monoclinic Cu2GeS3 (Cc)
functional: DFT-PBEsol
volume: 18 Å³/atom

Ti6Ru5Ir(001) surface (Immm), d_slab = 12.9 Å
functional: MACE-MPA-0 (machine-learned potential)
γ_surf: 2.3 J/m^2